DFT results

| Compound | Symmetry | Method | Mean distance from the O site to its first shell of neighbours [Å] |
|---|---|---|---|
| As4SeO | Pc | rev-vdW-DF2 | 1.725 |